| crystal | symmetry | system | functional | remark | ¹⁴N isotropic hyperfine coupling constant [MHz] | nitrogen-14 anisotropic hyperfine parameter (A∥ − a)/2 [MHz] |
|---|---|---|---|---|---|---|
| wurtzite AlN | P6₃mc, hexagonal | nearest-neighbor B_Al–Y_Al pair, charge -1, spin 1/2, about Cs symmetry, nucleus: N with 1 B at 1.52 Å, 2 Al at 1.86 Å and 1 Y at 2.17 Å, 1.52 Å from the atom with the most spin | r2SCAN on HSE06 geometries | in a test radical the isotropic part was over 25% off the all-electron value | 5.45 | 2.43 |